Simulation summary

| Formula | Symmetry | Functional | Result |
|---|---|---|---|
| Cu2VTi2Zr3 | C2, #5 | r²SCAN | N(E) within ~0.2 eV of E_F 0.891 states/eV per atom; spin polarization ratio near the Fermi energy -17.40 %; max. atomic spin moment m_s 2.012 Bohr magnetons |
| Pd2LaGeSb | P4/nmm, #129 | WC | N(E) within ~0.2 eV of E_F 0.419 states/eV per atom |
| PbZrPI | R3m | SCAN | N(E) within ~0.2 eV of E_F 0.623 states/eV per atom; Fermi velocity averaged over the Fermi surface 2.512 10⁵ m/s |
| CoAl2 | Fm-3m | HSE | N(E) within ~0.2 eV of E_F 0.470 states/eV per atom; Fermi velocity averaged over the Fermi surface 7.838 10⁵ m/s |